Computed values

formula  symmetry  case  method  strain energy per atom [meV per atom]  average in-plane stress (σxx + σyy)/2 (tensile > 0) [GPa]
tetragonal SiS2  I-42d  +1.6% biaxial strain in the (001) plane  PBEsol  0.643  0.359
CdHg4SeTe4  R3m  +1.5% biaxial strain in the (11-20) plane  SevenNet-l3i5 (machine-learned potential)  2.829  0.847